Computed values

We ran optB88-vdW on Yb2Ag3RuSi4 [C222] and found that its electronic density of states near the Fermi level (within about 0.4 eV) is 0.465 states/eV per atom.
We ran HSE06 on LaAgMgIn₄ [P4/mmm, No. 123] and found that its electronic density of states near the Fermi level (within about 0.4 eV) is 0.359 states/eV per atom, its G_Hill is 30.46 GPa, its VRH-averaged elastic modulus E is 76.70 GPa, its elastic constant C11 is 91.09 GPa, its elastic constant C12 is 21.63 GPa and its elastic constant C13 is 36.36 GPa.
When Ta2ZrCN2 [Pm] is calculated with HISS, the electronic density of states near the Fermi level (within about 0.4 eV) is 0.281 states/eV per atom.
When AgPS [Pnma] (at 4.5 GPa) is calculated with LDA, the electronic density of states near the Fermi level (within about 0.4 eV) is 0.074 states/eV per atom.
When Au₄Al₂Sn₃BiSb₂ [I4̄2m, No. 121] is calculated with optB86b-vdW, the electronic density of states near the Fermi level (within about 0.4 eV) is 0.409 states/eV per atom.
We ran LDA on Na₂Ni₃ [C2/m, No. 12] and found that its electronic density of states near the Fermi level (within about 0.4 eV) is 1.258 states/eV per atom, its near-EF spin polarization is -30.58 % and its maximum local spin moment is 0.333 μB.
We ran r²SCAN+rVV10 on MgZn3Zr4Rh4 [I4mm] (-1.6% uniaxial strain along [001]) and found that its electronic density of states near the Fermi level (within about 0.4 eV) is 0.575 states/eV per atom, its ΔE vs. the undeformed cell is 1.793 meV per atom and its applied uniaxial stress (σ > 0 for tension) is -2.346 GPa.
We ran rSCAN on Co₈Al₃C [P422, No. 89] and found that its electronic density of states near the Fermi level (within about 0.4 eV) is 0.692 states/eV per atom, its near-EF spin polarization is -66.18 % and its maximum local spin moment is 1.500 μB.
We ran r²SCAN+rVV10 on In₂Ge₂ScGaTe₆ [C2, No. 5] and found that its electronic density of states near the Fermi level (within about 0.4 eV) is 0.299 states/eV per atom.
When Pt₃RhCu₂Al₆ [I4mm, No. 107] ((001) biaxial strain, ε = -2%) is calculated with r²SCAN+D3(BJ), the electronic density of states near the Fermi level (within about 0.4 eV) is 0.335 states/eV per atom, the ΔE vs. the undeformed cell is 5.558 meV per atom and the mean in-plane stress σ∥ (positive = tensile) is -2.655 GPa.
We ran BEEF-vdW on Sc₃ZnAl₂ [P4/mmm, No. 123] and found that its electronic density of states near the Fermi level (within about 0.4 eV) is 0.600 states/eV per atom.
When SrCu₂O₃ [Pmmn, No. 59] ([001] axis strained uniaxially by -1%) is calculated with r2SCAN, the electronic density of states near the Fermi level (within about 0.4 eV) is 0.297 states/eV per atom, the ΔE vs. the undeformed cell is 0.440 meV per atom and the applied uniaxial stress (σ > 0 for tension) is -1.039 GPa.